DFT results

Formula; Symmetry; System; Method; Result
pristine molybdenum (110) substrate; -; "surface Mo atom (bonded to 10 Mo, and to N of the adsorbate; 0.2 Å above the adsorbate-free surface's top heavy atom; one of 3 alike) beside intact adsorbed Ta(NtBu)(NEt2)3, surface coverage 0.65 nm⁻²"; r2SCAN on r2SCAN+rVV10 geometries; "Bader charge of Mo (ground state) 0.31 e; Bader charge of Mo (with the core hole, counting its charge) -0.16 e; range of the initial-state Mo 3d5/2 shifts over the like atoms (highest less lowest) 0.07 eV"
molybdenite (MoS2); P6_3/mmc; vacant S site neighboring a H interstitial (Va_S–H_i), 2H, expt. lattice, +1 charge state; DFT-r2SCAN; "Bader charge of Mo (mean over 3 atoms 2.2 Å from the defect's centre) 1.20 e; Bader charge of S (one atom 2.9 Å from the defect's centre) -0.59 e; Bader charge of S (mean over 6 atoms 3.1 Å from the defect's centre) -0.62 e; Bader charge of S (mean over 3 atoms 3.8 Å from the defect's centre) -0.63 e; Bader charge of Mo (mean over 2 atoms 3.8 Å from the defect's centre) 1.25 e; Bader charge of S (mean over 5 atoms 4.2 Å from the defect's centre) -0.59 e"